Calculated properties

Experiment gives TiO2 (I41/amd) a hole mass of 0.8 m_e (anatase, 298 K). With GFN1-xTB (tight binding), we obtain for anatase TiO2 (I41/amd, tetragonal) (remark: doubtful) a direction-averaged hole mass mh (harmonic mean) of 1.195 m_0. With r²SCAN, we obtain for triclinic AlInGa2PSb3 (P1, triclinic) (P1 ordering, 50% unlike pairs) a relative energy E_rel (reference: Pm ordering) of -1.858 meV per atom.